Calculated properties

With DFT (LDA), we obtain for rocksalt-structured ZnO with 4.17% of its cation sites taken by Na and 4.17% by Al (fully relaxed Zn44Na2Al2O48 supercell, one special quasi-random structure) (remark: the same calculation in r2SCAN+rVV10 missed its lab check) a relative energy (wurtzite phase = 0) of 173.5 meV per formula unit. With r2SCAN+rVV10, we obtain for halite-structure MgO with 1 Sc on the Mg sublattice and 1 N on the O sublattice, 16 formula units per cell (most stable of the configurations tested, unstressed I4mm structure) (remark: not checked against measurements) an average length of the bonds to magnesium of 2.108 Å, a shortest nearest-neighbour bond length at Mg sites of 2.076 Å, an effective coordination number (ECN) of magnesium of 6, a maximum atomic displacement of Mg relative to its ideal position of 0.03 Å, an average length of the bonds to scandium of 2.116 Å and a shortest nearest-neighbour bond length at Sc sites of 2.006 Å. With RPBE on r2SCAN geometries, we obtain for the point defect Ag_{Al} in Al2 Pt1 in No. 225 (remark: not checked against measurements) a dissolution energy of Ag with elemental bulk Ag and Al as reference states of 1.52 eV. With DFT-r2SCAN, we obtain for an O atom (bonded to 3 Ga; 3.98 Å from the defect) at an O vacancy (charge +2; the missing O was bonded to 2 Ga and 1 Zn; nearest metals Ga at 2.1 Å, Ga at 2.4 Å, Ga at 2.8 Å, Ga at 3.0 Å and Zn at 3.2 Å) in amorphous In-Ga-Zn-O (In:Ga:Zn = 1:4:1) (remark: such values missed their lab check; a learned potential made the glass) a ¹⁷O quadrupolar coupling constant C_Q of 5.43 MHz and an EFG tensor asymmetry of 0.66.